First-principles data

Q: What does GGA-PBEsol give for rhombohedral MnTiBr6 in R-3?
A: The electron band mass is 0.80 mₑ.

Task: estimate the r2SCAN+rVV10 result for monoclinic ordered GeSe0.25Te0.75 in Pm (-1.6% uniaxial strain along [100]) (remark: doubtful: the cells may differ in a second way, such as a distortion that only some of them made, so their differences needn't come from the stated change).
Answer: electron band mass 0.15 mₑ

Task: estimate the HSE06 hybrid DFT result for tetragonal Cs2AuH5 in I4mm (-3% biaxial strain in the (001) plane, other dimensions held).
Answer: electron band mass 0.70 mₑ

Q: What does TASK give for monoclinic SnIBr2 in C2/m (remark: doubtful)?
A: The electron band mass is 1.90 mₑ.